Formula & System & Theory & Remark & ¹⁷O quadrupolar coupling constant C_Q [MHz] & Quadrupole asymmetry parameter η \\
\hline
InGaZnO4 in the amorphous state & O atom (bonded to 1 In, 1 Ga and 1 Zn; 2.61 Å from the defect) at an O vacancy holding two H (charge +2; as one H on metal and a hydroxyl; the missing O was bonded to 2 In, 1 Ga and 1 Zn; nearest metals In at 2.0 Å, Zn at 2.1 Å, Ga at 2.3 Å, In at 2.8 Å and Zn at 3.2 Å) & r²SCAN & such values missed their lab check; a learned potential made the glass & 4.40 & 0.62 \\